Calculated properties

Compound & Symmetry & System & Functional & Remark & Result \\
\hline
amorphous 3:1:1 indium-gallium-zinc oxide & - & Ga atom (bonded to 4 O; 3.94 Å from the defect) at interstitial H (charge +1; as a hydroxyl; nearest metals In at 2.6 Å, In at 2.6 Å, In at 2.6 Å, Ga at 2.7 Å and In at 2.8 Å) & r2SCAN & not checked against measurements; a learned potential made the glass; includes a lasting rearrangement of the glass; without the cell's charged background, about 0.2 eV higher per unit of positive charge; with the core hole its sign may differ & initial-state Ga 1s binding energy relative to the average for gallium in the defect-free film 0.18 eV; initial-state Ga 1s core-level binding energy shift relative to the same atom in the defect-free structure -0.01 eV \\
diamond-cubic Ge & Fd$\bar{3}$m, no. 227 & S on a lattice site adjacent to a H interstitial defect, at the measured lattice, charge +1, C3v symmetry, local vibrational mode: the 3rd highest of 3, 2-fold degenerate & r2SCAN & the cell may be too small & harmonic isotope shift for ³²S → ³⁴S at the S atom of the defect -4.4 cm⁻¹ \\
gas-phase dissociation Zr(OMe)4(SMe2) → Zr(OMe)4 + Me2S & - & - & ωB97M-V//ωB97X-D3(BJ) & not checked against measurements & energy required to break the bond at T = 0 K 0.38 eV \\
bare (100)-oriented copper surface & - & ordered monolayer of the alkyne C12H5F17 (R-C≡CH → RCC* + ½ H2, R = 1H,1H,2H,2H-perfluorodecyl) & rev-vdW-DF2 & not checked against measurements; a small difference, which magnifies errors & reaction energy per additional molecule as coverage goes from 2.25 to 2.63 nm⁻² (negative if favourable) -2.3 eV; reaction energy per additional molecule as coverage goes from 2.63 to 3.16 nm⁻² (negative if favourable) -1.5 eV \\
Si(100)-2×1 surface saturated with H–Si–Si–OH dimers, all oriented the same way within a row & - & Cl atom (bonded to Sn; Cl-Sn 2.33 Å; one of 3 alike) of intact adsorbed SnCl4, 0.85 nm⁻² coverage & r²SCAN on r²SCAN+rVV10 geometries & the surface is metastable, as it has a lower form; at best metastable, as a reacted form is lower; less sure, as electrons probably drifted into a level that the hole pulls down & net Bader charge of the core-ionized chlorine atom, core-hole charge included 0.11 e; adsorbate Bader electron gain in the core-hole state (overstates charge transfer) 0.32 \\
a Si dangling bond (backed by two O and one Si) with Al in place of the Si near the interface of SiO2 on Si(001) (model 2) & - & 0.9 Å into the amorphous SiO2 from interface 1 & r2SCAN & one site in one model; one charge is only metastable; the defect moves or rebonds away from this site; the carrier is trapped on other atoms nearby; the same calculation in HSE06 missed its lab check & trap energy E$_T$ − E$_V$ for the -1/-2 transition, referenced to the Si valence band 1.13 eV \\
α-cristobalite SiO2(101) with 4.9 single silanols per nm² & - & reaction O-Cu(dmap)* + H2 → O-CuH* + Hdmap (co-reactant's ligand exchange; following O-H* + Cu(dmap)2 → O-Cu(dmap)* + Hdmap; the grafted Cu is bonded to one O and one OH of the surface; dmap = 1-dimethylamino-2-propoxo), 1.63 nm² cell & r²SCAN+rVV10 & the reference surface relaxed to a lower form & zero-point energy correction to the activation energy from the adsorbed state 0.01 eV; zero-point vibrational contribution to the energy of the activated complex, relative to the separated reactants 0.07 eV; zero-point vibrational contribution to ΔE$_{ads}$ in the pre-reaction state 0.06 eV; ΔE$_{ZPE}$ of the overall reaction, from separated reactants to separated products 0.15 eV \\
the reaction Ni(dmap)2(g) + 3 SiH2Cl2(g) → NiSi(s) + Hdmap(g) + CH3N(CH3)CH2C(CH3)O(g) + 2 SiHCl3(g) + 2 H2(g) & - & Hdmap: 1-dimethylamino-2-propanol, dmap: 1-dimethylamino-2-propoxide & ωB97M-V with measured sublimation enthalpies and rev-vdW-DF2's formation energy of the solid & this method missed its lab check & reaction enthalpy at 298 K -1.35 eV \\
luzonite Ga$_3$AlAs$_4$ & - & Li interstitial defect, chemically ordered alloy, elemental reservoirs (Δμ$_i$ = 0 for all species) & HSE06 & a lower state may be missing; not checked against measurements & E$_{form}$ (E$_F$ at midgap) -0.39 eV; most stable charge state with the Fermi level at midgap 1 e; ΔE$_f$(q = +1) with the Fermi energy at the VBM -1.23 eV \\
bare (110)-oriented tungsten surface & - & N atom (bonded to 2 C and Zr) of intact adsorbed Zr(NMe2)4, 0.88 nm⁻² coverage & r²SCAN+rVV10 & at best metastable, as a reacted form is lower & N-C bond length (min) 1.44 Å; longest N-C bond distance 1.45 Å; bond distance R(N–Zr) 2.09 Å; height h above the top non-H atom of the adsorbate-free slab 4.7 Å \\
one Sc atom on free-standing monolayer 1T-PtSe2 with one Pt vacancy & - & - & RPBE on r²SCAN+rVV10 geometries & the same calculation in r2SCAN+rVV10 missed its lab check; may not be converged; the atom pulls one of the sheet's from its place & transition-state energy relative to the isolated atom, for passage through the sheet -4.87 eV; transition-state energy for passing through the sheet, relative to an adatom on the pristine sheet -1.33 eV \\
Ir(CH$_2$CHCH$_2$)$_3$* → Ir(CH$_2$CHCH$_2$)$_2$(CH$_2$CHCH)* + H* on Ir(111) already carrying 5.0 × 10¹⁴ O adatoms/cm² & - & 1.61 nm² surface supercell & optB88-vdW//rev-vdW-DF2 & the same calculation in rev-vdW-DF2 missed its lab check on clean surfaces' barriers; the barrier may be far too high, as the top wasn't joined to the reactant; the barrier may be too low, as DFT didn't follow the whole path; any barrier to entering the layer is left out; no saddle, as the path falls straight to the products & E$_a$,app along the proposed path (gas-phase reactant as reference) -1.06 eV \\
reaction Al(EtCp)Cl* → AlCl* + (EtCp)* on Al-terminated Ni2Al3(10-11) & - & - & r²SCAN+rVV10//rev-vdW-DF2 & this method puts whole depositions too far uphill & energy of reaction with all species adsorbed separately -0.65 eV \\
2H-MoSe2 (P63/mmc) with Zr on 4.17% of the Mo sites (6.7×10²⁰ cm⁻³) & - & bulk layered crystal, periodic array of neutral dopants, at the undoped r2SCAN+rVV10 lattice, no spin-orbit coupling & r²SCAN on r²SCAN+rVV10 geometries & not checked against measurements & doping-induced shift of the lowest sublevel of the split valence band edge -0.545 eV; weight of the lowest split VBM level in the spectral function 11 %; doping-induced shift of the second-lowest VBM-derived level 0.109 eV; second-lowest-sublevel spectral weight of the split valence band edge E$_v$ 87 % \\
Re & P6$_3$/mmc, no. 194 & vacancy-mediated migration of Y, replacing rhenium, with a rhenium-site vacancy as its partner & optB86b-vdW on r²SCAN geometries & not checked against measurements; may not be converged with the cell's size & solute–vacancy binding enthalpy at 0 K (positive when the pair is bound) 1.23 eV \\
8-formula-unit perovskite BaZrO$_3$ cell containing 1 In in place of Zr and 1 H on interstitial sites & - & lowest in energy of the configurations tested, no applied stress, space group Pm, referred to pseudocubic axes a ≤ b ≤ c & r²SCAN+rVV10 & this method missed its lab check & soft-mode frequency along the a axis 116 cm⁻¹; wavenumber of the soft transverse optical phonon polarised along b 97 cm⁻¹; soft TO mode frequency for E ∥ c 125 cm⁻¹; soft-mode fraction of the ionic dielectric constant along a 0.30; relative contribution of the soft mode to the lattice dielectric constant along b 0.13; relative contribution of the soft mode to the lattice dielectric constant along c 0.12 \\
the aqueous cleavage of the Si-O bond of SiF3-OSi(OH)3 (a cluster model of SiO2) by H3PO4 & - & 6 further explicit waters, etchant at 1 mol/L, associative path & ωB97M-V/SMD//B3LYP-D4 & this method missed its lab check & electronic energy of the fourth transition state relative to the separated reactants (Si-O breaks and H transfer) -38.8 kJ/mol; electronic energy of the post-reaction complex with respect to the separated reactants -62.1 kJ mol⁻¹ \\
InH$_2$F + SiH$_4$ → InH$_3$ + SiH$_3$F (gas-phase ligand exchange) & - & - & CCSD(T)//ωB97X-D3(BJ) & not checked against measurements & reaction enthalpy ΔH$_r$ (298 K) -47.4 kJ mol⁻¹ \\
the aqueous cleavage of the Si-Ge bond of SiH2(GeH3)-GeH3 (a cluster model of SiGe) by HF with H3O⁺ & - & 3 further explicit waters, etchant at 1 mol/L, its parts already together, associative path & LC-ωPBE-D3(BJ)/SMD//B3LYP-D4 & this method missed its lab check & free energy of the pre-reaction complex with respect to the isolated reactants at 25 °C 25.4 kJ mol⁻¹; Gibbs free energy of the first intermediate (adduct) relative to the separated reactants at 25 °C 119.4 kJ mol⁻¹; Gibbs free energy change at 25 °C from the separated reactants to the second intermediate, with the bond broken and a new group bonded to the central atom 153.3 kJ mol⁻¹; free energy of the product complex with respect to the isolated reactants at 25 °C -29.4 kJ mol⁻¹ \\
the gas-phase dissociative ionization e⁻ + Y(tBu)Cl2 → YCl2 + tBu⁺ + 2 e⁻ & - & - & CCSD(T)//ωB97X-D3(BJ) & not checked against measurements & 0 K thermochemical limit for the reaction 9.40 eV \\
ZrN & Fm$\bar{3}$m, no. 225 & vacancy-mediated migration of Rh, Zr sublattice, paired with V_Zr, rich limits at the elemental references or the onset of spontaneous vacancy formation, other compounds not considered & PBEsol on r²SCAN geometries & the same calculation in r2SCAN missed its lab check; diffusion in real samples may be far faster & activation energy for diffusion including vacancy formation in the zirconium-rich limit 5.60 eV; activation energy for diffusion including vacancy formation in the nitrogen-rich limit 2.63 eV \\
diffusion of the pair of substitutional C and a vacancy on Si sites along the (011) twin boundary in C54 TiSi2 & - & cell setting with a < b < c & PBEsol & not checked against measurements & migration barrier E$_m$, [100] direction 1.24 eV; migration barrier E$_m$, [01$\bar{1}$] direction 0.97 eV; migration barrier along the easiest direction, referenced to bulk -0.25 eV; migration barrier in the easiest direction minus the bulk's, plus the segregation energy -0.43 eV \\
baddeleyite (ZrO$_2$) & - & Ir incorporated on the Zr sublattice, charge +1, spin 1, about C1 symmetry, nucleus: Zr with 7 O at 2.02 to 2.37 Å, 3.43 Å from the atom with the most spin & HSE06 & hardly checked against measurements for such a metal; the ground state is unsure; the isotropic part is numerically unsure by about 3 MHz; the isotropic part lacks core polarization & smallest-magnitude principal value of the ⁹¹Zr hyperfine tensor -4.07 MHz; ⁹¹Zr principal hyperfine coupling constant of intermediate magnitude -4.41 MHz; ⁹¹Zr hyperfine interaction tensor eigenvalue of greatest magnitude -6.50 MHz \\
Mo$_3$Si & Pm$\bar{3}$n, no. 223 & Cl at a vacancy trap on the Mo sublattice & r2SCAN & not checked against measurements & base-10 logarithm of the number of vacancies per host atom needed to bind half of the chlorine atoms at 100 °C -79.6; base-10 logarithm of the number of vacancies per host atom needed to bind half of the chlorine atoms at 400 °C -44.3; base-10 logarithm of the number of vacancies per host atom needed to bind half of the chlorine atoms at 800 °C -28.0 \\